Compound & Symmetry & System & Functional & Median heat-carrier MFP [nm] & Median speed of heat-carrying phonons [km s⁻¹] & Median τ of heat-carrying phonons [ps] \\
\hline
Li3Sr2C6O6N6F & P63/m, hexagonal & 300 K & r²SCAN & 14 & 2.6 & 4.0 \\
La3CuO2S3 & Pnma, orthorhombic & 300 K & r²SCAN & 37 & 2.4 & 12 \\
ZrSeS2 & P21/m, monoclinic & 300 K & r2SCAN+rVV10 & 65 & 2.6 & 23 \\
L10 manganese aluminum & - & 600 K & r²SCAN & 9.6 & 3.4 & 2.9 \\
NaTmGeO4 & Pnma, orthorhombic & 600 K & r²SCAN & 19 & 2.7 & 6.5 \\
HfPN3 & C2/c & at 600 K & r²SCAN & 13 & 3.4 & 4.4 \\
Sr2P2Se6 & P21/c, monoclinic & 600 K & r2SCAN+rVV10 & 14 & 1.8 & 6.4 \\
MgNb4O10 & P1, triclinic & 600 K & r²SCAN & 19 & 3.6 & 4.6 \\
gamma0-lithium magnesium orthosilicate & - & 300 K & r²SCAN & 53 & 4.2 & 13 \\
MgZr(BO3)2 & R-3, rhombohedral & 600 K & r²SCAN & 12 & 3.9 & 2.7 \\
SnIrS & P21/c, monoclinic & 600 K & r²SCAN & 41 & 2.3 & 16 \\
AsSeI & P21/c, monoclinic & 300 K & r2SCAN+rVV10 & 11 & 1.3 & 8.1 \\
SrGe2O5 & Cmce, orthorhombic & 600 K & r²SCAN & 2.1 & 2.6 & 0.93 \\
Mg3MnS4 & P2/c & at 600 K & r²SCAN & 20 & 4.0 & 3.8 \\
CaCrP2O7 & P-1, triclinic & 300 K & r2SCAN+U & 6.0 & 2.8 & 2.1 \\
Al2Se2S & C2/m, monoclinic & 300 K & r2SCAN+rVV10 & 52 & 2.7 & 17 \\
NaSr2AlP3 & C2/m & at 300 K & r²SCAN & 30 & 2.8 & 11 \\
plumbic oxide & I41/amd, tetragonal & 300 K & r²SCAN & 13 & 2.1 & 5.5 \\
SmCuO2 & R-3m & at 600 K & r²SCAN & 33 & 2.9 & 10 \\
Mg3VO4 & Cmmm, orthorhombic & 600 K & r2SCAN+U & 19 & 5.1 & 3.3 \\
rubidium metaarsenite & Pbcm, orthorhombic & 300 K & r²SCAN & 9.5 & 2.2 & 4.7 \\
beta-TaON & P21/c & at 600 K & r²SCAN & 26 & 3.2 & 7.5 \\
rhombohedral trinickel carbide & - & 300 K & r²SCAN & 9.6 & 2.4 & 4.2 \\
Sc3SnS6 & R-3, rhombohedral & 600 K & r²SCAN & 33 & 2.8 & 8.7 \\